Computed values

Formula; Symmetry; Theory; Result; experimental value
ScYb2SbO6; P21/c; r²SCAN; "spectral extent of optical hyperbolicity 0.00 eV; average interband contribution to Im(ε) in the 800–2500 nm range 4.9"; -
LaSc2O4; Fd-3m; r²SCAN; "real relative permittivity (n² − k²) at 633 nm 1.5; absorptive part ε_2 of the complex permittivity for 633 nm light 0.63"; -
Au2Ca3Si4; C2/m; r²SCAN; "average volume of calcium atoms by Bader partitioning 14.0 Å3; average volume of gold atoms by Bader partitioning 30.4 Å3; average volume of silicon atoms by Bader partitioning 22.8 Å3"; -
WLu2O6; P2/c; r²SCAN; "electron density-of-states effective mass 6.3 m0; N_C (300 K) 4e+20 cm^-3; spacing of the two lowest CBs 0.00 eV; effective mass of holes 7.0 m0; hole DOS mass m_dh 8.8 m0; effective density of states in the valence band at room temperature 6.6e+20 cm^-3"; -
Al2CuPt3; P4/mmm; r²SCAN; bulk modulus B_0 205 GPa; -
Fe3Ge2; P-6m2; r2SCAN + SOC; spin magnetization 1.18 T; Fe1.5Ge (alloy, Ni2In type, P63/mmc): saturation moment per atom 0.84 μB
Sr2Pt4InAs3; P-4m2; r²SCAN; "real relative permittivity (n² − k²) at 633 nm -2.7; absorptive part ε_2 of the complex permittivity for 633 nm light 13"; -
AuAg5Se4; C2/m; r²SCAN; "ratio of absorption cross-section to particle volume for a small sphere suspended in water at wavelengths of 400 to 700 nm 16 μm²/μm³; ratio of absorption cross-section to particle volume for a small sphere suspended in water at wavelengths of 700 to 1350 nm 6.5 μm²/μm³"; -
V2Pd5Pt4; P2/m; r²SCAN; "V–Pd nearest-neighbor distance 2.53 Å; V–Pt nearest-neighbor distance 2.58 Å; d_NN(Pd–Pd) 2.71 Å"; -
CuRu2Y4; R-3m; r²SCAN; D(E_F) 0.47 per eV per atom; -
CuMg14ZnO16; Pmmm; r2SCAN+U; "mean Bader charge on copper atoms 1.16 e; mean Bader charge on magnesium atoms 1.74 e; mean Bader charge on zinc atoms 1.30 e; mean Bader charge on oxygen atoms -1.68 e"; -
Pt2Rh6Ta; C2/m; r²SCAN; "R(450 nm) 67 %; R(550 nm) 69 %; R(633 nm) 73 %; R(650 nm) 73 %"; -